When MgSn3O4 (space group Amm2) (+1.6% biaxial strain parallel to (001)) is calculated with LDA, the calculated minimum direct band gap is 1.880 eV. We ran MACE-MPA-0 (machine-learned potential) on TiTaSe2Te2 (space group Pm) and found that its E_form is -0.78 eV per atom.